Simulation summary

phonons at Γ and the response to a field (r²SCAN+rVV10) run on Tl2InGaTe4 [P4/nbm] finished: relative permittivity εr (static, AMSET input) = 32.6, polar phonon effective energy ħω_eff = 9 meV
r²SCAN with the gap of HSE06, with independent particles run on La2NiSe2S2 [I4/mmm] finished: imaginary refractive index k of the film at 248 nm = 1.29, n (film, λ = 248 nm) = 3.32
DFT-PBEsol run on MgHfGa2 [P4/mmm] finished: cell volume per atom = 17.2 Å3/atom
DFT-r2SCAN run on InGa12AlN14 [P3] finished: cell volume per atom = 11.6 Å3/atom
DFT-r2SCAN run on Ba9La2Ti12O36 [Cm], (11-1) surface finished: E_surf = 1.04 J m⁻²
r²SCAN+rVV10 run on (111) Li2Sn2S3 surface [C2/m] finished: E_surf = 0.34 J m⁻²
DFT-r2SCAN run on LuCo2Si2 [P4/nmm] finished: electron-phonon resistivity at 300 K = 52.1 μΩ·cm
DFT-r2SCAN run on Mn6Co5Ge [Cmmm] finished: cell volume per atom = 12.1 Å3/atom
DFT-r2SCAN run on BaSrAg2O4 [P4/mmm], (100) surface finished: workfunction = 5.23 eV
HSE06, on the structure from r²SCAN run on Zn2TiGeN4 [Pc] finished: electronic contribution to the relative permittivity at the HSE06 level = 5.86
DFT-HSE06 run on YSiHBrF3 [P2/m] finished: theoretical electronic band gap = 3.20 eV
r²SCAN, intrinsic part, bands filled at 300 K run on Bi13Sb2 [P-3m1] finished: r2SCAN spin Hall conductivity with spin polarization parallel to the spin current = 160 ħ/e S/cm, intrinsic spin Hall conductivity calculated with r²SCAN = 805 ħ/e S/cm